Relaxed structures from a DFT study of these cases:
- an O vacancy with 2 N in place of 2 O beside it near the interface of monoclinic HfO2(001) on amorphous SiO2
- an O vacancy near the interface of monoclinic HfO2(001) on amorphous SiO2

They can include metastable forms and reference structures, such as a clean host or a free molecule. Learned potentials proposed many of the starting structures, and made any amorphous part.

A periodic cell (Hf50N2O175Si39, charge +1, net moment 1 μB), relaxed in r2SCAN:
266
Lattice="11.4649 0 0 0.1224 11.5557 0 0 0 26.6217" pbc="T T T"
O 10.495 1.817 0.115
O 0.529 4.06 0.059
O 2.903 8.618 0.108
O 7.952 8.8 0.095
O 3.455 11.303 0.081
O 1.181 6.723 0.199
O 6.206 4.13 0.291
O 2.81 2.282 0.515
O 9.658 5.301 0.499
O 0.613 9.309 0.524
O 7.47 0.232 0.635
Hf 5.698 11.379 0.673
O 5.476 6.99 0.78
Hf 3.562 6.761 0.974
Hf 10.02 9 0.97
Hf 0.802 2.222 1.212
Hf 7.805 4.476 1.236
Hf 9.148 0.761 1.405
Hf 4.767 3.17 1.355
Hf 2.442 10.09 1.549
Hf 0.163 5.572 1.568
Hf 6.859 7.971 1.668
O 1.228 0.305 1.783
O 8.349 2.672 1.817
O 3.66 4.871 1.756
O 5.902 9.714 1.897
O 10.672 7.345 2.002
O 5.521 1.448 2.36
O 10.177 10.68 2.424
O 0.96 3.768 2.539
O 7.794 6.158 2.458
O 3.34 8.359 2.587
O 10.857 1.742 2.741
O 8.655 8.666 2.723
O 6.342 4.021 2.816
O 1.738 6.274 2.795
O 3.912 10.969 2.758
O 3.591 2.841 3.228
O 10.367 5.106 3.221
O 8.184 0.548 3.298
O 1.294 9.731 3.28
O 5.943 7.579 3.507
Hf 7.197 2.295 3.671
Hf 2.681 4.61 3.675
Hf 9.551 6.969 3.701
Hf 4.894 9.349 3.738
Hf 0.385 11.554 3.652
Hf 4.033 1.047 4.015
Hf 10.921 3.347 4.139
Hf 1.832 7.93 4.125
Hf 8.734 10.296 4.103
Hf 6.378 5.685 4.154
O 1.998 0.767 4.419
O 8.914 3.029 4.508
O 4.38 5.395 4.471
O 6.722 10.026 4.463
O 11.287 7.559 4.566
O 5.929 1.307 5.041
O 1.371 3.63 5.094
O 8.28 5.925 5.106
O 10.62 10.539 5.083
O 3.714 8.243 5.176
O 11.207 1.461 5.328
O 4.431 10.725 5.334
O 6.661 3.778 5.37
O 2.125 6.082 5.399
O 9.017 8.389 5.373
O 3.664 2.046 5.903
O 10.564 4.395 5.942
O 1.434 8.986 5.923
O 8.358 11.306 5.95
O 6.029 6.599 6.054
Hf 1.659 1.726 6.269
Hf 8.547 4.062 6.317
Hf 10.924 8.639 6.337
Hf 6.353 10.971 6.273
Hf 4 6.374 6.35
Hf 9.991 0.414 6.727
Hf 5.391 2.743 6.696
Hf 0.84 5.074 6.75
Hf 3.177 9.666 6.746
Hf 7.773 7.36 6.764
O 9.073 2.247 7.15
O 4.451 4.536 7.116
O 6.811 9.142 7.104
O 2.223 11.451 7.084
O 11.398 6.87 7.217
O 6.327 1.057 7.673
O 1.732 3.375 7.701
O 8.664 5.68 7.74
O 10.987 10.282 7.714
O 4.108 7.964 7.796
O 0.185 1.3 7.907
O 4.88 10.536 7.898
O 7.109 3.642 7.963
O 2.535 5.944 8.02
O 9.44 8.231 8.043
O 4.363 2.419 8.533
O 2.092 9.286 8.514
O 8.946 0.089 8.585
O 11.207 4.729 8.585
O 6.761 7.063 8.678
Hf 7.995 1.882 8.879
Hf 3.438 4.229 8.925
Hf 5.788 8.828 8.92
Hf 1.148 11.094 8.913
Hf 10.297 6.534 9.024
Hf 4.846 0.581 9.269
Hf 0.268 2.923 9.301
Hf 7.215 5.231 9.393
Hf 2.652 7.559 9.434
Hf 9.528 9.83 9.435
O 2.841 0.161 9.701
O 5.195 4.905 9.833
O 7.524 9.549 9.762
O 9.757 2.314 9.917
O 0.625 7.141 9.909
O 6.721 0.81 10.279
O 2.153 3.162 10.265
O 9.07 5.448 10.348
O 11.407 10.029 10.346
O 0.575 1.077 10.409
O 5.225 10.212 10.444
O 7.42 3.398 10.485
O 4.533 7.748 10.45
O 2.939 5.57 10.59
O 9.787 7.966 10.735
O 4.439 1.583 11.045
O 2.238 8.907 11.079
O 11.399 3.899 11.202
Hf 2.449 1.351 11.317
O 9.114 10.95 11.297
O 6.811 6.1 11.498
Hf 0.253 8.255 11.545
Hf 9.3 3.67 11.605
Hf 4.816 5.884 11.602
Hf 7.178 10.421 11.622
Hf 10.246 0.92 11.681
Hf 6.354 2.23 11.755
Hf 3.975 9.511 11.89
Hf 1.671 4.586 12.033
O 1.547 6.828 12.359
Hf 8.468 6.999 12.384
O 7.541 8.707 12.371
N 8.234 2.024 12.509
O 5.212 3.873 12.521
O 2.839 11.193 12.51
O 2.754 2.856 12.828
O 5.484 10.703 12.83
O 0.427 0.636 12.872
O 9.383 4.977 13.131
O 10.566 7.148 13.136
O 3.978 7.863 13.067
O 3.384 5.462 13.243
N 9.243 1.551 13.4
O 5.13 1.58 13.521
Si 4.239 3 13.545
Si 2.709 6.921 13.499
O 0.541 4.827 13.614
Si 1.578 11.225 13.575
O 1.175 9.618 13.705
Si 10.666 5.651 13.923
O 7.359 11.446 14.02
Si 5.514 0.039 14.303
O 7.991 6.901 14.33
Si 8.577 0.638 14.681
O 1.96 7.379 14.864
O 4.349 10.664 14.918
O 1.918 0.267 14.99
O 4.111 3.408 15.054
O 9.854 11.119 15.101
Si 1.293 8.821 15.198
O 10.522 5.559 15.521
O 11.249 8.866 15.704
O 5.679 0.718 15.809
Si 7.972 7.499 15.816
O 8.652 8.973 15.836
Si 3.113 10.976 15.911
O 8.108 1.54 15.956
Si 9.98 9.82 16.074
O 2.307 9.585 16.181
O 6.483 7.707 16.391
Si 4.516 3.62 16.601
Si 6.671 1.555 16.733
O 4.46 5.221 16.771
O 6.007 3.035 16.911
O 8.715 6.601 16.958
Si 10.136 5.855 17.064
O 3.262 0.203 17.267
O 3.371 2.865 17.462
O 10.173 10.313 17.578
O 11.297 6.811 17.684
O 4.335 7.792 17.687
Si 5.888 8.293 17.769
Si 3.934 6.227 17.924
O 6.232 9.869 17.866
O 2.344 6.086 18.007
O 10.043 4.589 18.097
O 6.828 0.84 18.174
Si 2.972 1.489 18.215
O 1.414 1.464 18.632
Si 0.997 6.505 18.771
Si 6.856 10.953 18.914
O 6.482 7.649 19.145
Si 9.951 10.567 19.154
O 4.696 5.715 19.262
O 8.351 10.578 19.435
O 10.578 0.387 19.533
O 3.93 1.376 19.49
Si 10.655 4.368 19.611
O 1.298 7.815 19.638
O 0.508 5.299 19.723
Si 0.315 1.424 19.831
O 11.07 2.855 19.907
Si 5.953 6.397 20.019
O 10.668 9.393 20.008
O 5.805 11.031 20.144
O 7.183 5.384 20.236
Si 0.673 8.968 20.549
O 1.737 10.197 20.51
Si 4.714 0.652 20.692
O 9.637 4.803 20.784
O 1.086 1.056 21.228
O 5.724 1.728 21.34
Si 8.188 4.969 21.438
O 5.377 6.806 21.485
O 3.559 0.07 21.687
Si 2.088 11.304 21.656
O 5.127 4.176 21.991
O 7.65 3.548 22.056
O 0.54 8.478 22.089
Si 6.152 2.953 22.279
Si 4.985 5.684 22.581
O 8.214 6.154 22.575
O 1.598 10.665 23.085
O 3.509 5.824 23.16
Si 0.708 9.329 23.449
O 6.006 2.364 23.794
O 5.988 5.813 23.847
Si 7.392 6.577 23.925
O 10.72 9.74 24.001
O 7.13 8.144 24.221
O 10.137 0.662 24.336
O 11.189 2.97 24.426
O 1.75 4.55 24.395
O 8.25 10.418 24.521
O 3.511 1.409 24.58
Si 3.235 5.117 24.596
O 1.355 8.411 24.61
O 10.779 5.516 24.745
Si 9.783 10.744 24.822
Si 4.817 2.375 24.864
O 4.203 3.858 24.95
Si 0.341 4.324 25.064
Si 11.082 1.592 25.211
O 8.198 6.005 25.216
Si 7.268 9.372 25.283
O 1.125 1.077 25.692
Si 9.715 6.21 25.74
O 5.934 10.144 25.733
O 3.449 6.156 25.757
Si 2.764 1.078 25.977
O 10.163 7.717 26.007
Si 1.4 8.209 26.202
O 5.248 1.788 26.338
O 9.968 10.755 26.444

A periodic cell (Hf50N2O175Si39, charge +2, net moment 2 μB), relaxed in r2SCAN:
266
Lattice="11.4649 0 0 0.1224 11.5557 0 0 0 26.6217" pbc="T T T"
O 10.505 1.835 0.12
O 0.545 4.074 0.057
O 2.901 8.623 0.073
O 7.963 8.838 0.127
O 3.467 11.319 0.097
O 1.175 6.735 0.185
O 6.2 4.15 0.342
O 2.82 2.294 0.517
O 9.663 5.303 0.528
O 0.62 9.312 0.485
O 7.477 0.259 0.638
Hf 5.708 11.402 0.684
O 5.484 7.022 0.759
Hf 3.575 6.775 0.954
Hf 10.033 9.009 0.968
Hf 0.81 2.232 1.214
Hf 7.811 4.479 1.272
Hf 9.157 0.772 1.405
Hf 4.759 3.173 1.371
Hf 2.437 10.087 1.531
Hf 0.166 5.585 1.566
Hf 6.861 7.98 1.678
O 1.225 0.306 1.782
O 3.674 4.892 1.782
O 8.353 2.675 1.853
O 5.909 9.728 1.919
O 10.673 7.354 2.019
O 5.514 1.449 2.377
O 10.171 10.684 2.418
O 0.955 3.776 2.542
O 7.79 6.163 2.487
O 3.332 8.361 2.573
O 10.856 1.746 2.746
O 8.654 8.661 2.745
O 1.728 6.274 2.812
O 3.896 10.961 2.788
O 6.355 4.013 2.879
O 3.574 2.833 3.234
O 10.354 5.103 3.23
O 8.174 0.538 3.307
O 1.278 9.721 3.267
O 5.917 7.559 3.507
Hf 0.376 11.547 3.64
Hf 7.2 2.28 3.709
Hf 2.675 4.608 3.678
Hf 9.539 6.959 3.713
Hf 4.885 9.342 3.746
Hf 4.032 1.045 4.024
Hf 10.901 3.348 4.141
Hf 1.821 7.93 4.116
Hf 8.716 10.287 4.101
Hf 6.372 5.684 4.187
O 1.992 0.77 4.42
O 4.376 5.355 4.52
O 6.708 9.996 4.501
O 8.902 3.02 4.554
O 11.28 7.539 4.583
O 5.919 1.294 5.072
O 1.35 3.624 5.098
O 8.268 5.911 5.147
O 10.595 10.531 5.062
O 3.701 8.224 5.179
O 11.188 1.449 5.328
O 2.116 6.071 5.421
O 9 8.368 5.407
O 4.429 10.704 5.376
O 6.663 3.765 5.487
O 3.658 2.054 5.924
O 1.423 8.98 5.922
O 10.549 4.386 5.968
O 8.333 11.289 5.962
O 6.007 6.605 6.08
Hf 1.647 1.727 6.25
Hf 10.913 8.621 6.333
Hf 6.344 10.934 6.313
Hf 8.548 4.04 6.387
Hf 3.988 6.345 6.373
Hf 9.962 0.405 6.705
Hf 5.375 2.709 6.748
Hf 3.172 9.631 6.741
Hf 0.828 5.072 6.754
Hf 7.755 7.328 6.801
O 2.22 11.435 7.057
O 9.029 2.22 7.197
O 4.467 4.527 7.193
O 6.787 9.111 7.171
O 11.387 6.869 7.264
O 6.289 1.023 7.723
O 1.715 3.368 7.701
O 10.944 10.274 7.66
O 8.629 5.652 7.806
O 4.074 7.94 7.812
O 0.17 1.292 7.89
O 4.849 10.498 7.982
O 2.508 5.914 8.055
O 9.404 8.185 8.077
O 7.11 3.589 8.178
O 2.061 9.27 8.517
O 8.901 0.059 8.585
O 4.331 2.392 8.593
O 11.184 4.715 8.598
O 6.712 7.005 8.745
Hf 1.159 11.085 8.835
Hf 7.996 1.834 8.974
Hf 3.425 4.213 8.965
Hf 5.725 8.789 8.988
Hf 10.292 6.517 9.065
Hf 4.802 0.553 9.31
Hf 0.245 2.904 9.261
Hf 2.582 7.537 9.448
Hf 9.434 9.794 9.388
Hf 7.174 5.212 9.515
O 2.807 0.214 9.704
O 7.434 9.537 9.811
O 9.743 2.369 9.917
O 5.177 4.824 9.955
O 0.584 7.129 9.979
O 11.303 10.119 10.226
O 2.093 3.159 10.267
O 6.679 0.812 10.354
O 0.539 1.005 10.374
O 9.047 5.415 10.437
O 4.476 7.72 10.472
O 2.909 5.586 10.637
O 5.151 10.194 10.612
O 9.759 7.983 10.795
O 7.482 3.26 10.911
O 4.441 1.569 11.15
O 2.18 8.858 11.101
O 11.373 3.927 11.157
O 9.039 10.884 11.264
Hf 2.384 1.382 11.388
Hf 9.448 3.645 11.599
O 6.768 6.138 11.551
Hf 10.638 0.22 11.673
Hf 4.773 5.913 11.669
Hf 0.201 8.273 11.685
Hf 7.097 10.434 11.67
Hf 6.189 2.083 11.943
Hf 1.624 4.627 12.04
Hf 3.853 9.415 12.012
Hf 8.437 7.026 12.426
O 1.521 6.833 12.519
O 7.538 8.758 12.473
O 2.805 11.153 12.455
O 5.249 3.847 12.666
O 0.108 10.203 12.718
N 0.763 1.041 12.845
N 9.58 1.771 12.847
O 2.71 2.977 12.775
O 7.383 0.728 13.064
O 4.047 7.669 13.073
O 5.447 10.628 13.113
O 9.309 4.891 13.161
O 10.517 7.061 13.152
O 3.34 5.371 13.297
Si 1.435 10.976 13.466
Si 4.085 3.171 13.622
O 0.452 4.75 13.607
Si 2.716 6.854 13.632
O 4.833 1.631 13.696
O 2.047 9.385 13.871
Si 10.59 5.577 13.962
Si 8.698 0.969 14.118
Si 5.043 0.091 14.351
O 8.056 6.892 14.381
O 9.671 11.219 14.633
O 1.405 11.551 15.024
O 3.82 3.515 15.129
O 2.088 7.233 15.091
O 3.896 11.068 15.102
Si 1.492 8.752 15.297
O 11.358 9.053 15.325
O 8.17 1.794 15.421
O 6.153 0.283 15.486
O 10.472 5.461 15.558
O 8.773 9.067 15.679
Si 10.064 10.003 15.722
Si 8.1 7.595 15.825
Si 2.598 11.097 16.053
Si 6.846 1.472 16.353
O 6.623 7.795 16.416
O 5.954 2.823 16.472
O 2.214 9.573 16.497
Si 4.559 3.663 16.557
O 4.729 5.248 16.777
O 8.887 6.789 17.003
Si 10.211 5.88 17.105
O 10.337 10.605 17.191
O 2.759 0.517 17.254
O 3.517 3.06 17.61
O 11.49 6.75 17.61
O 4.436 7.806 17.643
O 7.096 0.859 17.819
Si 5.966 8.367 17.771
O 6.26 9.954 17.81
Si 4.091 6.234 17.913
O 2.508 6.019 18.001
O 10.036 4.663 18.187
Si 2.936 1.733 18.302
Si 7.044 11.051 18.723
Si 1.146 6.433 18.752
Si 10.157 10.669 18.818
O 1.47 2.01 18.864
O 8.559 10.629 19.134
O 6.53 7.776 19.182
O 10.775 0.456 19.319
O 4.827 5.772 19.274
O 4.029 1.308 19.374
O 1.414 7.739 19.641
O 10.881 9.437 19.59
Si 10.67 4.42 19.699
O 0.613 5.224 19.685
Si 0.329 1.559 19.917
O 6.091 11.238 20.02
O 10.901 2.882 20.119
Si 6.033 6.509 20.059
O 7.279 5.521 20.281
Si 0.759 8.991 20.399
O 1.861 10.189 20.418
Si 4.843 0.693 20.615
O 9.719 4.99 20.871
O 1.118 1.01 21.242
O 5.738 1.834 21.307
Si 8.248 5.071 21.498
O 5.41 6.892 21.513
O 3.674 0.053 21.572
Si 2.194 11.275 21.59
O 5.168 4.257 21.972
O 0.454 8.599 21.953
O 7.69 3.628 22.059
Si 6.185 3.032 22.273
Si 4.999 5.75 22.584
O 8.239 6.217 22.666
O 1.723 10.611 23.015
O 3.513 5.861 23.145
Si 0.732 9.343 23.369
O 6.017 2.413 23.777
O 5.974 5.848 23.875
Si 7.377 6.606 23.993
O 10.779 9.801 23.977
O 10.137 0.692 24.342
O 7.114 8.169 24.275
O 11.213 2.982 24.423
O 1.734 4.607 24.373
O 1.339 8.39 24.544
O 8.282 10.418 24.524
O 3.531 1.409 24.579
Si 3.231 5.137 24.572
O 10.742 5.51 24.757
Si 9.813 10.762 24.817
Si 4.827 2.396 24.853
O 4.187 3.868 24.922
Si 0.34 4.345 25.063
Si 11.094 1.61 25.213
O 8.161 6.018 25.294
Si 7.285 9.407 25.31
O 1.138 1.088 25.695
O 5.95 10.184 25.746
O 3.454 6.157 25.751
Si 9.698 6.211 25.766
Si 2.779 1.089 25.976
O 10.151 7.721 26.012
Si 1.4 8.21 26.15
O 5.258 1.816 26.336
O 9.987 10.767 26.441

A periodic cell (Hf50N2O175Si39, charge +5, net moment 1 μB), relaxed in r2SCAN:
266
Lattice="11.4649 0 0 0.1224 11.5557 0 0 0 26.6217" pbc="T T T"
O 0.55 4.031 0.04
O 10.519 1.787 0.113
O 2.932 8.576 0.07
O 7.992 8.789 0.086
O 3.477 11.277 0.07
O 1.194 6.707 0.171
O 6.26 4.087 0.327
O 2.857 2.253 0.506
O 9.7 5.277 0.49
O 0.657 9.293 0.479
Hf 5.736 11.348 0.641
O 7.501 0.217 0.67
O 5.514 6.978 0.763
Hf 3.601 6.737 0.937
Hf 10.068 8.976 0.925
Hf 0.844 2.208 1.174
Hf 7.871 4.445 1.242
Hf 4.802 3.126 1.323
Hf 9.196 0.729 1.393
Hf 0.201 5.553 1.516
Hf 2.479 10.063 1.494
Hf 6.911 7.945 1.629
O 1.265 0.278 1.769
O 3.739 4.849 1.772
O 8.409 2.645 1.867
O 5.968 9.692 1.913
O 10.72 7.325 2.001
O 5.587 1.446 2.4
O 10.231 10.661 2.434
O 1.007 3.76 2.518
O 7.848 6.145 2.455
O 3.397 8.357 2.574
O 10.914 1.726 2.74
O 8.703 8.655 2.72
O 3.963 10.955 2.744
O 1.797 6.262 2.764
O 6.425 4.003 2.87
O 3.614 2.795 3.211
O 10.388 5.069 3.199
O 8.244 0.514 3.343
O 1.332 9.7 3.25
O 5.994 7.549 3.503
Hf 2.743 4.582 3.611
Hf 0.438 11.52 3.6
Hf 7.262 2.258 3.672
Hf 9.595 6.94 3.655
Hf 4.957 9.325 3.697
Hf 4.109 1.019 3.982
Hf 10.959 3.332 4.09
Hf 6.433 5.668 4.135
Hf 1.89 7.91 4.064
Hf 8.801 10.256 4.085
O 2.062 0.744 4.413
O 4.436 5.339 4.498
O 6.794 10.007 4.498
O 8.973 2.971 4.579
O 11.343 7.533 4.554
O 6.001 1.266 5.105
O 1.407 3.598 5.078
O 8.323 5.886 5.117
O 10.672 10.512 5.087
O 3.772 8.198 5.171
O 11.252 1.423 5.334
O 4.489 10.688 5.332
O 2.174 6.059 5.373
O 9.058 8.356 5.358
O 6.735 3.747 5.481
O 3.739 2.06 5.9
O 10.614 4.401 5.918
O 1.501 8.995 5.89
O 6.067 6.59 6.058
O 8.446 11.253 6.088
Hf 1.737 1.73 6.184
Hf 8.63 4.035 6.335
Hf 4.055 6.349 6.302
Hf 10.99 8.645 6.253
Hf 6.428 10.945 6.261
Hf 10.091 0.416 6.72
Hf 5.453 2.703 6.713
Hf 0.9 5.066 6.668
Hf 7.811 7.326 6.712
Hf 3.252 9.629 6.681
O 6.827 9.092 7.124
O 2.314 11.445 7.066
O 4.561 4.526 7.158
O 11.475 6.87 7.201
O 9.164 2.229 7.295
O 1.814 3.397 7.678
O 11.034 10.268 7.713
O 6.476 1.039 7.785
O 8.681 5.681 7.752
O 4.152 7.961 7.819
O 0.281 1.311 7.888
O 4.95 10.557 7.918
O 2.588 5.943 8.009
O 9.472 8.195 7.983
O 7.201 3.612 8.174
O 11.206 4.688 8.513
O 2.131 9.271 8.479
O 4.422 2.378 8.57
O 6.769 7.041 8.734
Hf 1.304 11.087 8.799
O 9.238 0.163 8.942
Hf 3.52 4.238 8.887
Hf 10.375 6.52 8.913
Hf 5.792 8.813 8.903
Hf 8.057 1.884 8.98
Hf 0.408 2.941 9.197
Hf 4.986 0.563 9.28
Hf 7.232 5.254 9.448
Hf 2.662 7.541 9.406
Hf 9.502 9.689 9.354
O 2.989 0.155 9.714
O 7.519 9.649 9.695
O 5.254 4.824 9.932
O 0.627 7.187 9.905
O 9.852 2.289 10.192
O 2.215 3.201 10.218
O 0.754 1.09 10.336
O 9.121 5.495 10.317
O 6.827 0.857 10.446
O 11.353 10.212 10.358
O 4.494 7.768 10.547
O 5.245 10.228 10.508
O 2.986 5.602 10.562
O 9.793 8.04 10.695
O 7.585 3.333 10.902
O 11.492 4.077 11.042
O 2.183 9.008 11.025
Hf 10.398 0.448 11.072
O 4.582 1.614 11.124
Hf 2.602 1.444 11.231
Hf 9.547 3.941 11.492
O 6.85 6.096 11.526
O 9.092 10.74 11.479
Hf 4.85 5.91 11.594
Hf 0.229 8.298 11.565
Hf 7.135 10.431 11.59
Hf 3.839 9.601 11.876
Hf 6.323 2.18 12.012
Hf 1.698 4.722 12
O 1.553 6.91 12.325
O 7.293 8.696 12.343
Hf 8.395 7.107 12.479
O 2.603 11.335 12.492
O 2.682 2.987 12.749
O 5.208 3.861 12.682
O 11.381 0.366 12.767
O 5.545 10.849 12.969
O 9.332 5.1 13.102
O 10.537 7.238 13.119
N 10.082 2.64 13.243
O 3.421 5.654 13.226
O 3.783 8.185 13.245
O 7.622 1.164 13.27
O 0.485 4.922 13.526
Si 2.642 7.068 13.547
Si 1.268 11.209 13.472
Si 4.057 3.141 13.643
O 1.03 9.568 13.586
O 4.81 1.651 13.732
Si 10.639 5.754 13.934
Si 5.03 0.095 14.328
N 9.928 2.159 14.282
O 7.965 7.013 14.373
Si 8.518 1.038 14.66
O 1.405 0.299 14.92
O 1.732 7.41 14.858
O 3.868 10.878 14.88
O 9.406 11.212 14.925
O 3.666 3.578 15.091
Si 1.018 8.845 15.153
O 6.071 0.255 15.526
O 10.467 5.6 15.503
O 10.94 9.016 15.521
O 7.944 1.825 15.929
Si 7.869 7.568 15.895
O 8.393 9.104 15.918
Si 2.625 11.109 15.903
Si 9.712 9.983 16.011
O 1.96 9.661 16.172
O 6.362 7.635 16.423
Si 6.518 1.404 16.632
O 5.547 2.679 16.643
Si 4.21 3.609 16.63
O 4.481 5.161 16.886
O 8.709 6.697 16.963
O 2.991 0.395 17.132
Si 10.111 5.915 17.073
O 10.05 10.584 17.444
O 3.058 2.981 17.553
O 11.297 6.868 17.629
O 4.208 7.755 17.683
Si 5.75 8.261 17.792
O 6.053 9.841 17.844
O 2.276 6.017 17.975
Si 3.861 6.192 17.992
O 6.714 0.745 18.058
O 10.003 4.639 18.07
Si 2.753 1.556 18.266
O 1.228 1.421 18.711
Si 0.965 6.523 18.756
Si 6.738 10.887 18.89
Si 9.85 10.606 19.079
O 6.371 7.659 19.163
O 8.248 10.502 19.337
O 3.85 1.341 19.394
O 4.58 5.749 19.364
O 10.386 0.418 19.608
Si 10.587 4.412 19.608
O 1.304 7.84 19.594
O 0.442 5.338 19.707
O 10.645 9.383 19.779
Si 0.137 1.437 19.921
O 10.951 2.894 19.93
Si 5.876 6.417 20.076
O 5.723 11.048 20.127
O 7.106 5.397 20.232
Si 0.611 8.998 20.462
O 1.64 10.257 20.462
Si 4.62 0.675 20.655
O 9.572 4.885 20.751
O 0.928 1.065 21.299
O 5.621 1.773 21.265
Si 8.127 4.969 21.418
O 3.45 0.131 21.643
O 5.363 6.839 21.555
Si 1.988 11.324 21.648
O 7.629 3.515 21.988
O 5.128 4.199 22.024
O 0.424 8.52 22.004
Si 6.128 2.945 22.238
Si 4.975 5.697 22.63
O 8.162 6.118 22.586
O 1.556 10.635 23.068
O 3.49 5.8 23.192
Si 0.668 9.294 23.402
O 6.021 2.309 23.744
O 5.956 5.821 23.916
Si 7.379 6.55 23.944
O 10.7 9.679 24.027
O 7.16 8.126 24.224
O 10.17 0.624 24.323
O 11.157 2.95 24.417
O 1.778 4.437 24.39
O 1.353 8.365 24.548
O 8.247 10.433 24.535
O 3.548 1.36 24.564
Si 3.247 5.035 24.595
O 10.816 5.504 24.73
Si 4.856 2.322 24.834
Si 9.79 10.723 24.815
O 4.246 3.803 24.971
Si 0.35 4.287 25.034
Si 11.094 1.569 25.194
O 8.211 5.981 25.229
Si 7.292 9.351 25.268
O 1.151 1.091 25.696
Si 9.737 6.179 25.716
O 5.952 10.102 25.749
O 3.446 6.057 25.782
Si 2.793 1.054 25.953
O 10.19 7.683 26.009
Si 1.425 8.181 26.14
O 5.294 1.742 26.325
O 9.982 10.744 26.448
